{"compound": "NbRuSr2O6", "space_group": "C2/m", "method": "GGA-PBEsol", "shortest distance from Sr to its first shell of neighbours [Å]": 2.584, "longest distance from Sr to its first shell of neighbours [Å]": 3.033}